Calculated properties

Calculations on ScIn$_{7}$ in Fm-3m with r²SCAN yield a volume-specific absorption cross-section σ$_{abs}$/V of a small sphere in H₂O (400–700 nm) of 7.4 μm²/μm³ and a volume-specific absorption cross-section σ$_{abs}$/V of a small sphere in H₂O (700–1350 nm) of 1.7 μm²/μm³.
With r²SCAN, we obtain for Y$_{2}$ScMg$_{6}$ in P6/mmm a volume-specific absorption cross-section σ$_{abs}$/V of a small sphere in H₂O (400–700 nm) of 25 μm²/μm³ and a volume-specific absorption cross-section σ$_{abs}$/V of a small sphere in H₂O (700–1350 nm) of 5.7 μm²/μm³.
With r²SCAN, we obtain for Sc$_{4}$PTeSe$_{2}$ in P2/m a volume-specific absorption cross-section σ$_{abs}$/V of a small sphere in H₂O (400–700 nm) of 17 μm²/μm³ and a volume-specific absorption cross-section σ$_{abs}$/V of a small sphere in H₂O (700–1350 nm) of 14 μm²/μm³.
With r²SCAN, we obtain for V7Ru6B8 in P6/m a volume-specific absorption cross-section σ$_{abs}$/V of a small sphere in H₂O (400–700 nm) of 8.1 μm²/μm³ and a volume-specific absorption cross-section σ$_{abs}$/V of a small sphere in H₂O (700–1350 nm) of 3.0 μm²/μm³.
With r²SCAN, we obtain for Ca$_{2}$PdSn$_{6}$ in Amm2 a volume-specific absorption cross-section σ$_{abs}$/V of a small sphere in H₂O (400–700 nm) of 19 μm²/μm³ and a volume-specific absorption cross-section σ$_{abs}$/V of a small sphere in H₂O (700–1350 nm) of 4.1 μm²/μm³.
Calculations on copper selenophosphate (Cu$_{3}$PSe$_{4}$) in P-43m with r²SCAN yield a volume-specific absorption cross-section σ$_{abs}$/V of a small sphere in H₂O (400–700 nm) of 14 μm²/μm³ and a volume-specific absorption cross-section σ$_{abs}$/V of a small sphere in H₂O (700–1350 nm) of 6.3 μm²/μm³.
Calculations on Ag$_{6}$Au$_{5}$Zn in Immm with r²SCAN yield a volume-specific absorption cross-section σ$_{abs}$/V of a small sphere in H₂O (400–700 nm) of 35 μm²/μm³ and a volume-specific absorption cross-section σ$_{abs}$/V of a small sphere in H₂O (700–1350 nm) of 0.89 μm²/μm³.
Calculations on Ba$_{2}$MgPt$_{4}$Zn$_{3}$ in P-4m2 with r²SCAN yield a volume-specific absorption cross-section σ$_{abs}$/V of a small sphere in H₂O (400–700 nm) of 22 μm²/μm³ and a volume-specific absorption cross-section σ$_{abs}$/V of a small sphere in H₂O (700–1350 nm) of 5.9 μm²/μm³.